Computed values

r²SCAN predicts that a free-standing 2.03 nm diameter [100] nanowire of TiSi2 (Fddd) (with a the shortest axis and c the longest, 111 atoms per repeat, as Ti37Si74) has a fractional coordination loss 1 − ⟨Z⟩/Z_bulk of the ideal cut (neighbors within 3.06 Å) of 12 % and a share of atoms with fewer nearest neighbours than in the bulk (ideal cut) of 41 %.